Simulation summary

MgO (magnesium oxide), complex of B at the Mg position and Li at the Mg position, charge +1, spin 1/2, about Cs symmetry, nucleus: Mg with 6 O at 2.04 to 2.14 Å, 2.14 Å from the atom with the most spin, mean of 2 alike / HSE (remark: HSE06, which gave the structure, may spread the hole too far) / C_Q(²⁵Mg) 3.45 MHz / asymmetry parameter of the electric-field-gradient (EFG) tensor 0.67 / net unpaired spin inside the atomic Voronoi polyhedron -0.006 electrons / atomic s spin population ρ_s (PAW sphere) -0.001 electrons / local p-channel spin population (PAW-sphere projection) -0.001 electrons / integrated d spin density inside the atomic PAW sphere -0.001 electrons